CdHg2MnS4 [Cm] was studied in DFT (LDA) (remark: not the ground state), where its DOS near EF (about ±0.2 eV) equals 0.042 states/eV per atom, its spin polarization near EF equals 78.53 % and its largest atomic spin magnetic moment equals 4.538 Bohr magnetons.
Within DFT (r2SCAN), Ti4PtAg [Cmmm] is found to have a DOS near EF (about ±0.2 eV) of 0.745 states/eV per atom.
Within hybrid DFT (HSE06), Pd3In [Pm-3m] (+2% uniaxial strain along [001], other dimensions held) is found to have a DOS near EF (about ±0.2 eV) of 0.463 states/eV per atom, a Fermi velocity averaged over the Fermi surface of 5.491 10⁵ m/s, an energy relative to the unstrained structure of 3.185 meV atom⁻¹ and a uniaxial stress σ (positive in tension) of 3.136 GPa.
MnAu5 [P-62m] (at 6 GPa) was studied in MS2, where its DOS near EF (about ±0.2 eV) equals 0.365 states/eV per atom, its spin polarization near EF equals -22.46 % and its largest atomic spin magnetic moment equals 4.144 Bohr magnetons.